{"formula": "β-AlLi", "sg": "Fd-3m, cubic", "case": "Ag dopant on a Li site, 1 in 16", "xc": "r²SCAN+D4", "DOS near EF (about ±0.4 eV) [states/eV per atom]": 0.149}
{"formula": "delta-MoN", "sg": "P63mc", "case": "neutral N vacancy (site 2 of 2), 32-atom cell", "xc": "DFT (PBEsol)", "DOS near EF (about ±0.4 eV) [states/eV per atom]": 0.445}
{"formula": "B2CLuNi2", "sg": "I4/mmm, tetragonal", "case": "Cu dopant on a Ni site, 10% Cu", "xc": "DFT (PBE)", "remark": "doubtful: the average over energy may be far from the value at the Fermi level itself, and can even change the other way", "DOS near EF (about ±0.4 eV) [states/eV per atom]": 0.432}
{"formula": "TaWMoN3 (tantalum tungsten molybdenum nitride)", "sg": "R3, rhombohedral", "case": "neutral Mo-on-Ta antisite, 24-atom cell", "xc": "DFT (PBE)", "DOS near EF (about ±0.4 eV) [states/eV per atom]": 0.493}
{"formula": "Sr2HfRuO6 (strontium hafnium ruthenium oxide)", "sg": "C2/m, monoclinic", "xc": "DFT (PBE)", "DOS near EF (about ±0.4 eV) [states/eV per atom]": 0.292, "spin polarization near the Fermi level [%]": -76.91, "maximum local spin moment [μ_B]": 1.086}
{"formula": "WMo", "sg": "P4/mmm", "case": "under +0.75% of biaxial strain in the (001) plane", "xc": "DFT (PBE)", "DOS near EF (about ±0.4 eV) [states/eV per atom]": 0.546}
{"formula": "Ca2SnGe2 (calcium tin germanide)", "sg": "P4/mbm, tetragonal", "xc": "rVV10", "DOS near EF (about ±0.4 eV) [states/eV per atom]": 0.473}
{"formula": "TaWMoP3 (tantalum tungsten molybdenum phosphide)", "sg": "Cm, monoclinic", "case": "C dopant on a P site (next to 1 Mo, 3 Ta and 2 W), 5.56% C", "xc": "vdW-DF-C09", "DOS near EF (about ±0.4 eV) [states/eV per atom]": 0.427}
{"formula": "ordered InSb0.25As0.75", "sg": "I-42m, tetragonal", "xc": "RPBE+D3", "DOS near EF (about ±0.4 eV) [states/eV per atom]": 0.421}
{"formula": "ordered Sn0.5Si1.5GeC", "sg": "R3m, rhombohedral", "xc": "LAK", "DOS near EF (about ±0.4 eV) [states/eV per atom]": 0.082}
{"formula": "Pt3SSe7Ti", "sg": "Pm, monoclinic", "case": "Cl dopant on a Se site (site 2 of 7), 1 in 14", "xc": "PBE+D3(BJ)", "remark": "doubtful", "DOS near EF (about ±0.4 eV) [states/eV per atom]": 0.297}
{"formula": "HfWN", "sg": "P31m", "case": "B substituting for N (site 2 of 2), 1 in 9", "xc": "DFT-LDA", "DOS near EF (about ±0.4 eV) [states/eV per atom]": 0.322}
{"formula": "Hf2Zr3MoN6 (hafnium zirconium molybdenum nitride)", "sg": "Pm, monoclinic", "case": "neutral Zr-on-Hf antisite (site 2 of 2), 24-atom cell", "xc": "DFT (PBE)", "DOS near EF (about ±0.4 eV) [states/eV per atom]": 0.376}
{"formula": "Ti2NbN3 (titanium niobium nitride)", "sg": "Pmmm, orthorhombic", "xc": "DFT-LDA", "DOS near EF (about ±0.4 eV) [states/eV per atom]": 0.441}
{"formula": "ordered Zr0.5Ti0.5Si", "sg": "Pmc21, orthorhombic", "case": "neutral Zr-on-Ti antisite, 32-atom cell", "xc": "DFT (PBE)", "DOS near EF (about ±0.4 eV) [states/eV per atom]": 0.353}
{"formula": "Cu3SbSe4", "sg": "Fmm2", "xc": "MS2", "DOS near EF (about ±0.4 eV) [states/eV per atom]": 0.313}